Task: estimate the r²SCAN on r²SCAN+rVV10 geometries result for a Si atom (in C3H9Si; bonded to 3 C, and to O of the surface) of reacted SiHMe3 (split into C3H10OSi (with OH from the slab, with no bond to the surface) and H (on Si)) on Si<sub>0.5</sub>Ge<sub>0.5</sub>(100) with every Si–Ge dimer saturated by OH (on Si) and H (on Ge), adjacent dimers in a row oppositely oriented (surface concentration Γ = 0.82 nm⁻²) (remark: one random arrangement of the alloy; other products may be lower).
Answer: Bader atomic charge q(Si) in the electronic ground state 2.90 e, final-state Bader charge of Si, including the core-hole charge 2.22 e and extra electrons in the adsorbate's Bader volumes with the core hole relative to the ground state (overestimate of charge transfer) 0.23

Q: What does r2SCAN give for Se on C's site in 4H-SiC (space group P63mc) (4H polytype, charge +2, on the C site with 4 Si at 1.89 Å, atom: Si with 3 C at 1.83 Å and 1 Se at 2.26 Å, 2.3 Å from the defect)?
A: The ground-state q<sub>Bader</sub>(Si) is 2.71 e and the Δq<sub>Bader</sub>(Si) relative to the pristine bulk is -0.03 e.